According to r2SCAN+rVV10, adsorbed NO on a bare monoclinic HfO2 (001) surface (coverage 0.95 × 10¹⁴ cm⁻², molecular state) (remark: the surface is metastable, as it has a lower form; a bond of the surface opens) has a surface preparation energy (distortion to the adsorption geometry) of 3.37 eV, an E(adsorbate in adsorbed geometry) − E(relaxed free adsorbate) of 1.88 eV, an interaction energy between the deformed adsorbate and the deformed surface of -6.46 eV, a dispersion component of the adsorption energy from the nonlocal correlation functional of -0.20 eV, a ΔZPE of adsorption of 0.07 eV and a maximum adsorbate vibrational wavenumber (harmonic approximation) of 1238 cm-1.